Simulation summary

## O6Si2Zr in C2/c
r²SCAN results
theoretical dE_g^dir/d ln V: -2.85 eV
incompressibility K: 99.3 GPa

## NbScZn6 in P4/mmm
r²SCAN results
hyperbolic window width: 0.00 eV
absorptive part ε2 of the interband dielectric function averaged from 800 to 2500 nm: 42

## AcLiS3Sr in P21/m
r²SCAN+rVV10 results
ΔEf: -2.2 eV per atom

## InS (indium monosulfide) in Immm
r²SCAN+rVV10 results
average Bader volume per In atom: 22.3 Å^3
average Bader volume per S atom: 29.3 Å^3